First-principles data

Compound  Symmetry  Case  Method  Remark  Result
Rh  Fm-3m  step along [010] on the (100) surface, unreconstructed, one layer high, from the vicinal (501) surface with terraces 9.4 Å wide, for the Rh atom with 9 neighbours within 3.20 Å  DFT-PBEsol  -  outward displacement from the bulk position normal to the vicinal surface -0.01 Å; average relative bond-length change Δd/d_bulk -0.8 %; centroid of the occupied d-projected DOS with respect to E_F -2.61 eV
MgCl₂ (10-14)  -  ligand transfer Cl* + H(Me2amd) → Me2amd* + HCl (Me2amd = N,N'-dimethylacetamidinate), which hands Me2amd to a top Mg atom (originally bonded to 5 Cl), 1.56 nm² cell  rev-vdW-DF2//r2SCAN+rVV10  r2SCAN+rVV10 missed its lab check on barriers; a lower path may exist; the product has a lower form; the saddle may be that of another motion  E_a,overall (largest rise from any state to a later one, incl. desorption) 2.31 eV
amorphous indium gallium zinc oxide with an atomic ratio of In:Ga:Zn = 3:1:2  -  O atom (bonded to 1 In and 2 Ga; 3.87 Å from the defect) at interstitial H (charge +1; as a hydroxyl; nearest metals Zn at 2.2 Å, Ga at 2.5 Å, Ga at 2.8 Å, Zn at 2.8 Å and In at 3.0 Å)  DFT-r2SCAN  not checked against measurements; a learned potential made the glass; without the cell's charged background, about 0.2 eV higher per unit of positive charge; with the core hole its sign may differ  initial-state O 1s binding energy relative to the average for oxygen in the defect-free film 0.26 eV; O 1s BE shift (initial state only, same atom, defective minus pristine) -0.05 eV
gallium arsenide (GaAs)  -  Be-for-Ga substitution, charge -1, Td symmetry, atom: the defect's Be, with 4 As as neighbours  DFT-r2SCAN  -  highest single-atom vibrational wavenumber with all other atoms frozen 453 cm^-1; single-atom vibrational frequency along the axis of intermediate stiffness with all other atoms frozen 453 cm^-1; Einstein-oscillator wavenumber ν̃_E for one atom vibrating along its axis of smallest force constant in an otherwise rigid lattice 453 cm^-1
Ge–Si bond cleavage in Ge(SiH₃)(OH)₂-SiH₃ (a cluster model of SiGe) by F⁻ in aqueous solution  -  1 further explicit water, etchant at 1 mol/L, associative path  ωB97M-V/C-PCM//B3LYP-D4  this method missed its lab check; with so few waters the separated reactants lie too high, so the etchant seems too reactive  ΔG of the product complex vs. separated reactants (25 °C) 0.7 kJ mol⁻¹
NiSi  Pnma  free-standing 3 nm thick (010) film, 18 atomic layers  DFT-r2SCAN  -  electronic density of states at the Fermi energy, N(E_F) 0.272 states/(eV atom)
gas-phase dissociative ionization e⁻ + GeCl3(OiPr) → GeCl3⁺ + OiPr + 2 e⁻  -  -  B2GP-PLYP-D3(BJ)//ωB97X-D3(BJ)  not checked against measurements  thermodynamic threshold energy at 0 K 12.29 eV
amorphous In-Ga-Zn oxide (In:Ga:Zn = 1:2:1)  -  O atom (of a hydroxyl; neighbours Ga at 2.05 Å (which has 5 O), In at 2.15 Å (3 O); H at 0.969 Å; 0.97 Å from the defect) at interstitial H (charge -1; as a hydroxyl; nearest metals Ga at 2.4 Å, In at 2.5 Å, Ga at 3.0 Å, In at 3.3 Å and Ga at 3.3 Å)  LAK on r2SCAN geometries  such values missed their lab check; a learned potential made the glass; metals trap two of the electrons, and in HSE06 such forms are almost never as stable as charge +1; includes a lasting rearrangement of the glass  NQCC C_Q for ¹⁷O -6.74 MHz; η (EFG) 0.60
pseudomorphic Co film on Nb(110)  -  3 monolayers  r2SCAN+rVV10  -  work function (WF) 4.20 eV; shortest bond from the contact layer to a substrate Nb atom 2.57 Å; QTAIM (Bader) charge per atom of the first layer -0.32 e; magnitude of the topmost atomic layer's Hirshfeld magnetic moment per atom (spin only) 2.12 μB; ε_d − E_F (top layer) -1.88 eV
beta-gallium oxide  -  complex formed by the Ga vacancy and a Si-for-Ga substitution, charge -1, spin 1/2, on the Ga site with 4 O at a mean 1.84 Å and the Ga site with 4 O at a mean 1.84 Å, about Cs symmetry, nucleus: Ga with 4 O at 1.84 Å, 4.24 Å from the atom with the most spin  r2SCAN on HSE06 geometries  this charge is never the stable one; the isotropic part lacks core polarization; in a test radical the isotropic part was over 25% off the all-electron value  isotropic hf interaction constant a of ⁶⁹Ga -1.98 MHz; axial hyperfine coupling constant b of ⁶⁹Ga (with A∥ = a + 2b) 3.56 MHz
amorphous indium gallium zinc oxide with an atomic ratio of In:Ga:Zn = 3:2:1  -  O atom (neighbours In at 2.07 Å (which has 4 O), In at 2.26 Å (6 O), In at 2.30 Å (5 O), In at 2.33 Å (5 O); 2.94 Å from the defect) at an O vacancy (charge +1; the missing O was bonded to 3 In; nearest metals In at 2.1 Å, In at 2.4 Å, In at 3.2 Å, In at 3.3 Å and Ga at 3.5 Å)  DFT-r2SCAN  not checked against measurements; a learned potential made the glass; it may ionize in a larger cell; this form is never the stable one in HSE06  ¹⁷O isotropic hfcc -97.0 MHz; ¹⁷O hyperfine coupling A_xx (smallest-magnitude principal value) -94.0 MHz; intermediate-magnitude principal component of the oxygen-17 hyperfine interaction -94.0 MHz; largest-magnitude ¹⁷O A-tensor principal component -102 MHz
CHCHC(CHC)CHCH* + O* → CHCHC(CHC)CHC* + OH* on Co(0001)  -  -  rev-vdW-DF2  -  r(C···H) of the scissile bond in the transition structure 1.39 Å; length of the forming H-O bond in the transition state 1.28 Å; rigid-slab imaginary frequency at the first-order saddle point, given as a positive number 1471 cm^-1; net charge on the adsorbate at the saddle point (Bader partitioning) -2.25 e; ΔE_ZPE‡ for the forward reaction -0.14 eV
CH₂NC adsorbed on IrAl(110) exposing both Al and Ir atoms  -  -  RPBE//rev-vdW-DF2  the same calculation in rev-vdW-DF2 missed its lab check  energy of formation from CH₄(g), NH₃(g) and H₂(g) 3.96 eV
5-layer WS₂ slab with the stacking sequence AbA-BcB-CaC-AbA-BcB  -  sites lettered from the bottom, anions in capitals  rev-vdW-DF2 with spin-orbit coupling  not checked against measurements  average electrostatic potential at the atoms of layer 2 relative to those of layer 1 (layers numbered from the bottom) -51.7 mV; average electrostatic potential at the atoms of layer 3 relative to those of layer 2 (layers numbered from the bottom) -60.7 mV; average electrostatic potential at the atoms of layer 4 relative to those of layer 3 (layers numbered from the bottom) -60.9 mV; average electrostatic potential at the atoms of layer 5 relative to those of layer 4 (layers numbered from the bottom) -68.5 mV
stepped Si(001)-2x1:Cl surface, SB steps, rebonded edge structure  -  reaction Si2H6(g) + Cl* → SiH3* + SiH3Cl(g) (exchange with a surface group; the two bonds swap partners) at a surface Si atom that is rebonded to a step, 4.73 nm² cell  HSE06-D3(BJ)//r2SCAN+rVV10  not checked against measurements; includes a rearrangement after desorption; other bonds change too; the product isn't quite the equation's  E_des (product) -1.66 eV
amorphous Al₂O₃ with 7.2 OH/nm²  -  reaction [C4H12NSi]* + Mo(PhEt)2 → [C4H12NSi]Mo(PhEt)* + PhEt (Mo(PhEt)2 = bis(ethylbenzene)molybdenum) at a full inhibitor layer of bis(dimethylamino)dimethylsilane (bound by SiMe2(NMe2)2 + H* → SiC4H12N* + C2H7N; 1.8 per nm²), 1.11 nm² cell  r2SCAN+rVV10  not checked against measurements; one patch of a glass that a learned potential made; the slab has a lower form  overall reaction energy, separated reactants to separated products 2.00 eV
vapor-phase conversion of RhCl(CO) into Rh(C₂H₅)ClI(CO) via CH₃CH₂I oxidative addition  -  -  ωB97M-V//ωB97X-D3(BJ)  this method missed its lab check on activation energies; backside and radical paths weren't searched  298 K activation enthalpy for the triplet channel measured from the separated-reactant asymptote 42.7 kJ mol⁻¹
InGaZnO₄ (amorphous, quench rate = 3 K/ps)  -  O atom (bonded to 3 In; 3.09 Å from the defect) at an O vacancy holding one H (charge -1; as H on metal; the missing O was bonded to 1 In and 2 Ga; nearest metals Ga at 1.6 Å, In at 1.6 Å, Ga at 2.2 Å, In at 3.1 Å and Ga at 3.6 Å)  DFT-r2SCAN  such values missed their lab check; a learned potential made the glass; metals trap two of the electrons, and in HSE06 such forms are almost never as stable as charge +1  NQCC C_Q for ¹⁷O 5.24 MHz; η (EFG) 0.51
gaseous Hf(OH)4  -  name: tetrahydroxohafnium  ωB97M-V//ωB97X-D3(BJ)  -  ΔE for cation relaxation from the neutral equilibrium structure -0.73 eV
reaction Ru(EtCp)(dmpd)* → Ru(CH3C(CH)CHC(CH2)CH3)(EtCp)* + H* on Ru(0001) precovered with 1.3 dmpd per nm²  -  1.59 nm² cell, dmpd: 2,4-dimethylpentadienyl  harmonic transition-state theory on r2SCAN+rVV10//rev-vdW-DF2  the same calculation in rev-vdW-DF2 missed its lab check on clean surfaces' barriers; any barrier to entering the layer is left out; may be too fast, as any rise to the separated fragments isn't counted  log10(reaction probability per collision from the gas) at 300 °C, site blocking by the layer ignored 0.0
an isolated pair of neutral H and C atoms  -  lowest electronic state found, relative to the separate atoms  scalar-relativistic r2SCAN  not checked against measurements  pair interaction energy at an interatomic distance of 0.6 Å 9.322 eV; pair interaction energy at an interatomic distance of 0.7 Å 2.785 eV; pair interaction energy at an interatomic distance of 0.8 Å -0.672 eV; pair interaction energy at an interatomic distance of 0.9 Å -2.426 eV
reaction of [Au(CH₄N₂S)(H₂O)]⁺ with CH₄N₂S in water to give [Au(CH₄N₂S)₂]⁺ and H₂O  -  ligand, in any protonation state: thiourea  r2SCAN-D4/SMD//B3LYP-D4 with 12 explicit outer waters  the same calculation in ωB97M-V/SMD missed its lab check; the method's mean absolute error on like measurements is 1.9 log units; a structure keeps a stray imaginary mode  log K for binding at 25 °C 10.8
amorphous HfO2 with 6.7 OH per nm²  -  HfCl4 adsorbed on a full inhibitor layer of benzenethiol (bound by PhSH + OH* → C6H5S* + H2O; 4.2 per nm²), 1.19 nm² cell  r2SCAN+rVV10  not checked against measurements; includes a rearrangement of the surface; one patch of a glass that a learned potential made  molecular ΔE_ads (negative for binding) -0.58 eV
rock-salt MgO with 2 Ca for Mg in 16 formula units  -  one quasi-random cell, stress-free, space group Fmmm, pseudocubic axes a ≤ b ≤ c  DFT-PBEsol  the same calculation in r2SCAN+rVV10 missed its lab check  ω_soft (E ∥ a) 308 cm^-1; wavenumber of the soft transverse optical phonon polarised along b 308 cm^-1; soft-mode frequency ω_s in the c direction 255 cm^-1; soft-mode fraction of the ionic dielectric constant along a 0.13; soft-mode fraction of the ionic dielectric constant along b 0.13; soft-mode share of the c-axis lattice permittivity 0.13